Calculated properties

crystal; symmetry; method; result
AgNO3; R3c; DFT-r2SCAN; "maximum longitudinal piezoelectric coefficient e_33* 0.69 C/m²; highest longitudinal piezoelectric charge constant d 24.7 pC/N; highest piezoelectric d constant for shear deformation 35.6 pC/N; magnitude of the hydrostatic piezoelectric coefficient d_h 22.7 pC/N; max. longitudinal piezo voltage constant g 299 mV m/N; (k_t²)_max 19.6 %"
B3Ca4LaO10; Cm; DFT-r2SCAN; "maximum longitudinal piezoelectric coefficient e_33* 1.06 C/m²; highest longitudinal piezoelectric charge constant d 9.8 pC/N; highest piezoelectric d constant for shear deformation 18.9 pC/N; magnitude of the hydrostatic piezoelectric coefficient d_h 2.9 pC/N; max. longitudinal piezo voltage constant g 81.2 mV m/N; (k_t²)_max 5.8 %"
CaCrLaMnO6; Pc; r2SCAN+U and HSE06; "maximum longitudinal piezoelectric coefficient e_33* 0.28 C/m²; highest longitudinal piezoelectric charge constant d 1.6 pC/N; highest piezoelectric d constant for shear deformation 2.2 pC/N; magnitude of the hydrostatic piezoelectric coefficient d_h 0.3 pC/N; max. longitudinal piezo voltage constant g 8.2 mV m/N; (k_t²)_max 0.1 %"
BaSrMgSbAs; Cmc21; r2SCAN+rVV10 and r2SCAN; "maximum longitudinal piezoelectric coefficient e_33* 0.40 C/m²; highest longitudinal piezoelectric charge constant d 12.8 pC/N; highest piezoelectric d constant for shear deformation 28.1 pC/N; magnitude of the hydrostatic piezoelectric coefficient d_h 0.7 pC/N; max. longitudinal piezo voltage constant g 90.9 mV m/N; (k_t²)_max 2.1 %"
Ag3F8In; P1; PBEsol+U; "maximum longitudinal piezoelectric coefficient e_33* 0.14 C/m²; highest longitudinal piezoelectric charge constant d 5.7 pC/N; highest piezoelectric d constant for shear deformation 10.2 pC/N; magnitude of the hydrostatic piezoelectric coefficient d_h 1.5 pC/N; max. longitudinal piezo voltage constant g 110 mV m/N; (k_t²)_max 0.9 %"
AgBi2S6Sb; R3; r2SCAN+rVV10 and r2SCAN; "maximum longitudinal piezoelectric coefficient e_33* 1.42 C/m²; highest longitudinal piezoelectric charge constant d 62.6 pC/N; highest piezoelectric d constant for shear deformation 121 pC/N; magnitude of the hydrostatic piezoelectric coefficient d_h 19.7 pC/N; max. longitudinal piezo voltage constant g 157 mV m/N; (k_t²)_max 10.5 %"
alpha-CdSO4; Pmn21; DFT-r2SCAN; "maximum longitudinal piezoelectric coefficient e_33* 1.16 C/m²; highest longitudinal piezoelectric charge constant d 21.6 pC/N; highest piezoelectric d constant for shear deformation 37.6 pC/N; magnitude of the hydrostatic piezoelectric coefficient d_h 17.4 pC/N; max. longitudinal piezo voltage constant g 163 mV m/N; (k_t²)_max 15.8 %"
Al4BaSe7; Pc; r2SCAN+rVV10 and r2SCAN; "maximum longitudinal piezoelectric coefficient e_33* 0.44 C/m²; highest longitudinal piezoelectric charge constant d 10.4 pC/N; highest piezoelectric d constant for shear deformation 15.9 pC/N; magnitude of the hydrostatic piezoelectric coefficient d_h 1.1 pC/N; max. longitudinal piezo voltage constant g 86.0 mV m/N; (k_t²)_max 2.6 %"
AlMnSi; I4mm; DFT-r2SCAN; "maximum longitudinal piezoelectric coefficient e_33* 2.07 C/m²; highest longitudinal piezoelectric charge constant d 8.3 pC/N; highest piezoelectric d constant for shear deformation 8.9 pC/N; magnitude of the hydrostatic piezoelectric coefficient d_h 4.0 pC/N; max. longitudinal piezo voltage constant g 24.3 mV m/N; (k_t²)_max 4.1 %"
LaAl3(BO3)4; R32; DFT-r2SCAN; "maximum longitudinal piezoelectric coefficient e_33* 0.96 C/m²; highest longitudinal piezoelectric charge constant d 5.9 pC/N; highest piezoelectric d constant for shear deformation 12.8 pC/N; magnitude of the hydrostatic piezoelectric coefficient d_h 0.0 pC/N; max. longitudinal piezo voltage constant g 57.2 mV m/N; (k_t²)_max 2.6 %"
Br3MnRb; P63cm; r2SCAN+U+rVV10 and HSE06; "maximum longitudinal piezoelectric coefficient e_33* 0.21 C/m²; maximum effective transverse piezoelectric coefficient e_31,f 0.09 C/m²; maximum piezoelectric energy-harvesting figure of merit (FOM) 0.08 GPa"
Al2MgSeTe3; P1; r2SCAN+rVV10 and r2SCAN; "maximum longitudinal piezoelectric coefficient e_33* 0.17 C/m²; highest longitudinal piezoelectric charge constant d 3.6 pC/N; highest piezoelectric d constant for shear deformation 7.1 pC/N; magnitude of the hydrostatic piezoelectric coefficient d_h 0.3 pC/N; max. longitudinal piezo voltage constant g 49.2 mV m/N; (k_t²)_max 0.6 %"
Ag4Hg3Se9Sn2; P1; r2SCAN+rVV10 and r2SCAN; "maximum longitudinal piezoelectric coefficient e_33* 0.32 C/m²; max. longitudinal piezo voltage constant g 84.8 mV m/N; (k_t²)_max 1.2 %; maximum effective transverse piezoelectric coefficient e_31,f 0.41 C/m²; maximum piezoelectric energy-harvesting figure of merit (FOM) 1.1 GPa"
HfMnS5Sr2; Cmc21; r2SCAN and PBEsol+U; "maximum longitudinal piezoelectric coefficient e_33* 0.98 C/m²; highest longitudinal piezoelectric charge constant d 23.6 pC/N; highest piezoelectric d constant for shear deformation 20.3 pC/N; magnitude of the hydrostatic piezoelectric coefficient d_h 18.0 pC/N; max. longitudinal piezo voltage constant g 134 mV m/N; (k_t²)_max 11.3 %"
Ba4O3; P-43m; r2SCAN+rVV10 and r2SCAN; "maximum longitudinal piezoelectric coefficient e_33* 0.11 C/m²; highest longitudinal piezoelectric charge constant d 4.1 pC/N; highest piezoelectric d constant for shear deformation 7.1 pC/N; magnitude of the hydrostatic piezoelectric coefficient d_h 0.0 pC/N; max. longitudinal piezo voltage constant g 21.4 mV m/N; (k_t²)_max 0.1 %"
SrSnSi3O9; P-6c2; DFT-r2SCAN; "maximum longitudinal piezoelectric coefficient e_33* 0.11 C/m²; highest longitudinal piezoelectric charge constant d 1.0 pC/N; highest piezoelectric d constant for shear deformation 2.0 pC/N; magnitude of the hydrostatic piezoelectric coefficient d_h 0.0 pC/N; max. longitudinal piezo voltage constant g 15.5 mV m/N; (k_t²)_max 0.1 %"
Ag2Al2S3Se; C2; DFT-r2SCAN; "maximum longitudinal piezoelectric coefficient e_33* 0.31 C/m²; highest longitudinal piezoelectric charge constant d 6.4 pC/N; highest piezoelectric d constant for shear deformation 15.4 pC/N; magnitude of the hydrostatic piezoelectric coefficient d_h 0.2 pC/N; max. longitudinal piezo voltage constant g 87.5 mV m/N; (k_t²)_max 1.3 %"
AlMgRhTi; F-43m; DFT-r2SCAN; "maximum longitudinal piezoelectric coefficient e_33* 0.32 C/m²; highest longitudinal piezoelectric charge constant d 1.5 pC/N; highest piezoelectric d constant for shear deformation 2.6 pC/N; magnitude of the hydrostatic piezoelectric coefficient d_h 0.0 pC/N; max. longitudinal piezo voltage constant g 4.3 mV m/N; (k_t²)_max 0.1 %"
La3O12Sc4Y; Pm; DFT-r2SCAN; "maximum longitudinal piezoelectric coefficient e_33* 0.43 C/m²; highest longitudinal piezoelectric charge constant d 2.0 pC/N; highest piezoelectric d constant for shear deformation 4.4 pC/N; magnitude of the hydrostatic piezoelectric coefficient d_h 1.0 pC/N; max. longitudinal piezo voltage constant g 7.8 mV m/N; (k_t²)_max 0.3 %"
O24P6Ti3V2W; R3; r2SCAN+U and HSE06; "maximum longitudinal piezoelectric coefficient e_33* 0.09 C/m²; highest longitudinal piezoelectric charge constant d 0.8 pC/N; highest piezoelectric d constant for shear deformation 1.2 pC/N; magnitude of the hydrostatic piezoelectric coefficient d_h 0.4 pC/N; max. longitudinal piezo voltage constant g 9.4 mV m/N; (k_t²)_max 0.1 %"
F6MgO2V2; P1; r2SCAN+U and HSE06; "maximum longitudinal piezoelectric coefficient e_33* 0.78 C/m²; highest longitudinal piezoelectric charge constant d 8.5 pC/N; highest piezoelectric d constant for shear deformation 13.9 pC/N; magnitude of the hydrostatic piezoelectric coefficient d_h 5.1 pC/N; max. longitudinal piezo voltage constant g 136 mV m/N; (k_t²)_max 9.7 %"
Cu6NbS8Ta; P-4m2; DFT-r2SCAN; "maximum longitudinal piezoelectric coefficient e_33* 0.11 C/m²; highest longitudinal piezoelectric charge constant d 2.9 pC/N; highest piezoelectric d constant for shear deformation 5.0 pC/N; magnitude of the hydrostatic piezoelectric coefficient d_h 0.0 pC/N; max. longitudinal piezo voltage constant g 51.1 mV m/N; (k_t²)_max 0.3 %"
AuLaMgP2; P3m1; DFT-r2SCAN; "maximum longitudinal piezoelectric coefficient e_33* 1.10 C/m²; highest longitudinal piezoelectric charge constant d 9.6 pC/N; highest piezoelectric d constant for shear deformation 15.8 pC/N; magnitude of the hydrostatic piezoelectric coefficient d_h 6.5 pC/N; max. longitudinal piezo voltage constant g 42.7 mV m/N; (k_t²)_max 4.2 %"
Al4Ca3O10Zn; Pca21; DFT-r2SCAN; "maximum longitudinal piezoelectric coefficient e_33* 0.13 C/m²; highest longitudinal piezoelectric charge constant d 0.8 pC/N; highest piezoelectric d constant for shear deformation 1.5 pC/N; magnitude of the hydrostatic piezoelectric coefficient d_h 0.7 pC/N; max. longitudinal piezo voltage constant g 9.0 mV m/N; (k_t²)_max 0.1 %"
Al2S4Zn; I-42m; DFT-r2SCAN; "maximum longitudinal piezoelectric coefficient e_33* 0.17 C/m²; highest longitudinal piezoelectric charge constant d 1.9 pC/N; highest piezoelectric d constant for shear deformation 3.3 pC/N; magnitude of the hydrostatic piezoelectric coefficient d_h 0.0 pC/N; max. longitudinal piezo voltage constant g 28.3 mV m/N; (k_t²)_max 0.4 %"
trigonal KLiO4S; -; DFT-r2SCAN; "maximum longitudinal piezoelectric coefficient e_33* 0.21 C/m²; magnitude of the hydrostatic piezoelectric coefficient d_h 0.9 pC/N; (k_t²)_max 1.1 %; maximum TSM electromechanical coupling k² 2.6 %; maximum effective transverse piezoelectric coefficient e_31,f 0.18 C/m²; maximum piezoelectric energy-harvesting figure of merit (FOM) 0.71 GPa"
MnRuSnTa; F-43m; DFT-r2SCAN; "maximum longitudinal piezoelectric coefficient e_33* 0.58 C/m²; highest longitudinal piezoelectric charge constant d 2.2 pC/N; highest piezoelectric d constant for shear deformation 3.9 pC/N; magnitude of the hydrostatic piezoelectric coefficient d_h 0.0 pC/N; max. longitudinal piezo voltage constant g 4.2 mV m/N; (k_t²)_max 0.2 %"
NaZn(CO3)(OH); Pc; DFT-r2SCAN; "maximum longitudinal piezoelectric coefficient e_33* 0.66 C/m²; highest longitudinal piezoelectric charge constant d 15.3 pC/N; highest piezoelectric d constant for shear deformation 24.7 pC/N; magnitude of the hydrostatic piezoelectric coefficient d_h 0.3 pC/N; max. longitudinal piezo voltage constant g 154 mV m/N; (k_t²)_max 5.6 %"
CaLaNS; R3m; DFT-r2SCAN; "maximum longitudinal piezoelectric coefficient e_33* 1.41 C/m²; highest longitudinal piezoelectric charge constant d 20.5 pC/N; highest piezoelectric d constant for shear deformation 38.6 pC/N; magnitude of the hydrostatic piezoelectric coefficient d_h 4.5 pC/N; max. longitudinal piezo voltage constant g 84.0 mV m/N; (k_t²)_max 7.1 %"
AsCa2MgP; Cmc21; DFT-r2SCAN; "maximum longitudinal piezoelectric coefficient e_33* 0.26 C/m²; highest longitudinal piezoelectric charge constant d 5.1 pC/N; highest piezoelectric d constant for shear deformation 10.3 pC/N; magnitude of the hydrostatic piezoelectric coefficient d_h 1.1 pC/N; max. longitudinal piezo voltage constant g 39.1 mV m/N; (k_t²)_max 0.6 %"
La2CuSbS5; Ima2; DFT-r2SCAN; "maximum longitudinal piezoelectric coefficient e_33* 1.68 C/m²; highest longitudinal piezoelectric charge constant d 21.4 pC/N; highest piezoelectric d constant for shear deformation 27.0 pC/N; magnitude of the hydrostatic piezoelectric coefficient d_h 15.3 pC/N; max. longitudinal piezo voltage constant g 76.6 mV m/N; (k_t²)_max 10.9 %"
KLaO12P4; P21; DFT-r2SCAN; "maximum longitudinal piezoelectric coefficient e_33* 0.35 C/m²; highest longitudinal piezoelectric charge constant d 5.0 pC/N; highest piezoelectric d constant for shear deformation 6.0 pC/N; magnitude of the hydrostatic piezoelectric coefficient d_h 4.9 pC/N; max. longitudinal piezo voltage constant g 76.3 mV m/N; (k_t²)_max 2.3 %"